* diamond-cubic germanium [Fd3̄m, cubic], substitutional Ta atom, at the measured lattice, charge -1, spin 1, about Td symmetry, nucleus: Ge with 3 Ge at 2.44 Å and 1 Ta at 2.52 Å, 2.52 Å from the atom with the most spin, mean of 4 alike: DFT-HSE06 (remark: the isotropic part lacks core polarization) principal ⁷³Ge hyperfine value (smallest in size) 15.7 MHz, principal ⁷³Ge hyperfine value (middle in size) 15.7 MHz, principal ⁷³Ge hyperfine value (largest in size) 16.7 MHz